Within r²SCAN, Si₃Bi₄ (P4̄3m) (remark: doubtful: the gap is so narrow that the bands may be inverted) is found to have an effective mass of electrons of 0.26 m₀.